Computed values

Ba5Ga2In (Fmmm), Sn on the Ga site, 1 in 8
functional: DFT-PBEsol
DOS within ~0.4 eV of E_F: 1.156 states/eV per atom

NiTi (P31m)
functional: SCAN
DOS within ~0.4 eV of E_F: 0.870 states/eV per atom
electron spin polarization in an energy window around E_F: 25.28 %
highest spin moment of any atom: 0.415 μB